BaCu2Ga (R-3m), r2SCAN structure by LAK → resistivity–mean free path product for transport along a, constant-λ approximation 10.7 ×10⁻¹⁶ Ω m², product of bulk resistivity and electron mean free path for current along c, with constant mean free path 52.0 ×10⁻¹⁶ Ω m², ρλ product (constant mean free path, from the direction-averaged conductivity) 14.6 ×10⁻¹⁶ Ω m²
Hf4NiP (P4/mcc), r2SCAN structure by r2SCAN + SOC → resistivity–mean free path product for transport along a, constant-λ approximation 24.1 ×10⁻¹⁶ Ω m², product of bulk resistivity and electron mean free path for current along c, with constant mean free path 13.6 ×10⁻¹⁶ Ω m², ρλ product (constant mean free path, from the direction-averaged conductivity) 19.1 ×10⁻¹⁶ Ω m²